Simulation summary

compound, case, theory, remark, result
amorphous Ga-Zn-O with Ga:Zn = 1:5, "O atom (bonded to 1 Ga and 3 Zn; 2.85 Å from the defect) at interstitial H (charge -1; as H on metal; nearest metals Zn at 1.6 Å, Ga at 2.6 Å, Zn at 2.7 Å, Zn at 3.0 Å and Ga at 3.0 Å)", HSE06 on r2SCAN geometries, such values missed their lab check; a learned potential made the glass; usually not the lowest form at this charge; includes a lasting rearrangement of the glass, NQCC C_Q for ¹⁷O 3.01 MHz
amorphous Si3N4 terminated with 4.3 F atoms and 4.3 NH groups per nm², "etch step (*N)2(*NH)SiF + HF(g) → (*N)(*NH)SiF2 + *NH (HF breaking the Si-N back bond (to *N)), site: Si, initial bonds: F 1.59 Å, N 1.69 Å, N 1.80 Å, N 1.84 Å, bond broken: 1.80 Å, cell area: 1.16 nm²", HSE06-D3(BJ)//r2SCAN+rVV10, "r2SCAN+rVV10 missed its lab check on barriers; its edge-sharing tetrahedra may be unusually reactive; one patch of a glass that a learned potential made; one site of one small amorphous model; the surface is metastable, as it has a lower form", activation energy from the adsorbed state 1.29 eV; TS energy relative to isolated reactants 0.82 eV
c-BN, "vacancy-Si pair (V_N–Si_B), defect charge -1, electron spin 1/2, point symmetry ~C1", DFT-HSE06, -, net spin magnetization summed over all B sites 0.60 electrons; net spin magnetization summed over all N sites 0.21 electrons; net spin magnetization summed over all Si sites 0.19 electrons
amorphous indium gallium zinc oxide with an atomic ratio of In:Ga:Zn = 10:1:1, "O atom (bonded to 3 In; 3.15 Å from the defect) at an O vacancy (charge +2; the missing O was bonded to 4 In; nearest metals In at 2.2 Å, In at 2.4 Å, In at 2.7 Å, In at 2.8 Å and In at 3.5 Å)", LAK on r2SCAN geometries, such values missed their lab check; a learned potential made the glass, NQCC C_Q for ¹⁷O 4.51 MHz
reaction of [ReO3(OH)(H2O)] with C6H6O2 in water to give [ReO3(C6H5O2)(H2O)] and H2O, "ligand, in any protonation state: catecholate", ωB97M-V/SMD//B3LYP-D4 with 12 explicit outer waters, "not checked against measurements, and ωB97M-V/SMD's mean absolute error on binding constants is 2.5 log units; a species may have a lower form; a species often fell apart among outer waters", logarithmic equilibrium constant log K at 25 °C 2.0; standard reaction free energy ΔG° at 25 °C -11.4 kJ/mol
carbon diffusing along a symmetric Σ3 (112)[1-10] tilt boundary in FCC copper, -, RPBE, the same calculation in r2SCAN missed its lab check, excess energy of C on a substitutional site over the most favorable C configuration there 0.78 eV; energy penalty for interstitial occupancy by C relative to its most stable state there 0.00 eV
amorphous indium gallium zinc oxide with an atomic ratio of In:Ga:Zn = 5:1:6, "Zn atom (neighbours O at 1.94, 2.00 and 2.01 Å; H at 1.66 Å; nearest metal Zn at 2.95 Å; 1.66 Å from the defect) at interstitial H (charge -1; as H on metal; nearest metals Zn at 1.7 Å, Zn at 1.8 Å, Zn at 2.9 Å, Zn at 2.9 Å and In at 3.1 Å)", LAK on r2SCAN geometries, such values missed their lab check; a learned potential made the glass; usually not the lowest form at this charge, electric quadrupole interaction constant C_Q(⁶⁷Zn) 9.9 MHz; electric-field-gradient (EFG) asymmetry η 0.42
"unsaturated Si bond (backing atoms Ge, Ge, Si) in the vicinity of the boundary between HfO2/SiO2 and Si0.75Ge0.25(001) constrained to the Si in-plane lattice parameter", "0.6 Å into the Si0.75Ge0.25 from interface 4, the lower (001) face of Si0.75Ge0.25 against SiO2, total charge 0, reaction: Si• + H2 → Si-H + H", DFT-HSE06, one path at one site in one model; an end point may not be fully relaxed; this method missed its lab check, total-energy change from separated reactants to separated products 1.21 eV
rutile TiO2, "substitutional F on the O site (F_O), total magnetic moment 0 μB for q = +1 and 1 μB for q = 0", DFT-HSE06, depends on the cell's size, total mass-weighted distortion ΔQ (+1/0) 2.88 amu^½ Å; maximum atomic displacement between charge states +1 and 0 0.14 Å
α-cristobalite SiO2(101) surface with 4.9 single silanol groups/nm², "reaction O-H* + SnMe(NMe2)3 → O-Sn(NMe2)3* + CH4 (first ligand exchange), in-plane supercell area of 1.63 nm²", HSE06-D3(BJ)//r2SCAN+rVV10, not checked against measurements, pre-reaction adsorption energy (negative = energetically favorable) -1.41 eV; energy of reaction ΔEr (reactants and products both separated) -1.68 eV; ΔE_rxn from separated reactants to products still adsorbed on the surface -1.84 eV; volatile by-product desorption energy 0.16 eV
seventh transition state in the aqueous cleavage of the Si-N bond of Si(NH2)3-N(CH3)SiH3 (a cluster model of SiCN) by HF with H3O⁺, "3 further explicit waters, etchant at 1 mol/L, its parts already together, associative path; at this point: Si-N breaks", B3LYP-D4/C-PCM, -, silicon–nitrogen separation along the bond to the leaving group 2.758 Å; imaginary frequency magnitude 80 cm⁻¹
Si(100)-(2×1) with a monolayer of hydrogen (one H on every dimerized Si), "reaction Si-H* + Ga(NMe2)3 → Si-Ga(NMe2)2* + HNMe2 (ligand exchange on a hydrogen-ended surface), in-plane supercell area of 1.18 nm²", RPBE//r2SCAN+rVV10, not checked against measurements, pre-reaction adsorption energy (negative = energetically favorable) 0.51 eV; energy of reaction ΔEr (reactants and products both separated) -0.20 eV; ΔE_rxn from separated reactants to products still adsorbed on the surface -0.17 eV; volatile by-product desorption energy -0.03 eV